Calculated properties

Q: What does optB86b-vdW give for a freestanding sheet of Hf3SSe5 (remark: doubtful: it includes the strain energy of another functional's geometry)?
A: The energy of mixing from HfS2 and HfSe2 as such sheets is -0.957 meV/atom.

Q: What does PBE give for a (11-20) film of In2PSb (about 9 Å thick ({110} on the underlying cubic axes))?
A: The electron affinity is 4.0 eV.